Computed values

Compound  Symmetry  Case  Theory  Result
CoPtNi2Al4  P4mm, #99  -  PBEsol+DMFT  largest lasting moment of a d shell in the paramagnet 0.294 μB; largest instantaneous moment of a d shell 1.322 μB; mass enhancement of the quasiparticles 1.339
Mn3Sn  P63/mmc, #194  -  PBEsol+DMFT  largest lasting moment of a d shell in the paramagnet 2.056 μB; largest instantaneous moment of a d shell 2.703 μB
Co3NiCu2  P4mm  -  PBEsol+DMFT  largest lasting moment of a d shell in the paramagnet 1.054 μB; largest instantaneous moment of a d shell 1.652 μB; mass enhancement of the quasiparticles 2.439
TaNb2Cr2N5  Imm2, #44  at 10 GPa  PBEsol+DMFT  largest lasting moment of a d shell in the paramagnet 2.397 μB; largest instantaneous moment of a d shell 2.790 μB
PtCo4Ni3  Pmm2, #25  +1% biaxial strain in the (010) plane  PBEsol+DMFT  largest lasting moment of a d shell in the paramagnet 1.233 μB; largest instantaneous moment of a d shell 1.746 μB; mass enhancement of the quasiparticles 2.626
Ni4GeSi  P4/mmm  -  PBEsol+DMFT  largest lasting moment of a d shell in the paramagnet 0.031 μB; largest instantaneous moment of a d shell 0.987 μB; mass enhancement of the quasiparticles 1.222
Ta2W3Ti2  R-3m, #166  -  PBEsol+DMFT  largest lasting moment of a d shell in the paramagnet 0.162 μB; largest instantaneous moment of a d shell 1.610 μB; mass enhancement of the quasiparticles 1.060
B19 TiAu  -  at 10 GPa  PBEsol+DMFT  largest lasting moment of a d shell in the paramagnet 0.424 μB; largest instantaneous moment of a d shell 1.711 μB; mass enhancement of the quasiparticles 1.461